crystal & symmetry & functional & remark & magnetic moment [μB per atom] \\
\hline
MgCoGe$_2$ & No. 63 & DFT-r2SCAN & - & 0.00 \\
Ti$_4$GaSi$_7$ & No. 119 & DFT-r2SCAN & - & 0.00 \\
Sm$_2$Ir$_2$Ge & No. 71 & DFT-r2SCAN & 4f moments left out & 0.00 \\
YAlSe$_3$ & No. 36 & rev-vdW-DF2 & - & 0.00 \\
Cu$_2$MgSnSe$_4$ & No. 121 & DFT-r2SCAN & - & 0.00 \\
Ag2SiTe2S & Cmc21 & DFT-r2SCAN & - & 0.00 \\
NaCu(CO$_3$)(SO$_4$) & No. 4 & r2SCAN+rVV10 & - & 0.00 \\
Ca$_2$SnS$_4$ & No. 65 & DFT-r2SCAN & - & 0.00 \\
Tm$_3$ZnN & No. 62 & DFT-r2SCAN & 4f moments left out & 0.00 \\
HfSe & Fm-3m & DFT-r2SCAN & - & 0.00 \\
Y$_5$In$_2$O$_2$ & No. 74 & DFT-r2SCAN & - & 0.00 \\
Ba4Pd3 & I-43d & DFT-r2SCAN & - & 0.00 \\
MgZrO$_3$ & No. 148 & DFT-r2SCAN & - & 0.00 \\
Mg$_2$Ag$_3$Ga & No. 65 & DFT-r2SCAN & - & 0.00 \\
ScCu4Sn & F-43m & DFT-PBEsol & - & 0.00 \\
K$_{16}$Na$_{16}$SiO$_3$(TeO$_3$)$_{15}$ & No. 143 & DFT-r2SCAN & - & 0.00 \\